DFT results

formula & space group & case & functional & substitution energy [eV] \\
\hline
Ni$_{2}$AuIn$_{2}$ & P3m1 & Cd$_{Au}$ center (6-fold site), on 1 of 6 sublattice sites & r²SCAN+SOC & -0.14 \\